First-principles data

r2SCAN+rVV10 predicts that orthorhombic BaEr2Se4 (Pnma) has a field gradient Vzz (Ba) of 3.26 ×10²¹ V/m², a field gradient's asymmetry (Ba) of 0.50, a quadrupole coupling size (Ba) of 18.6 MHz and a highest NQR line (Ba) of 9.67 MHz.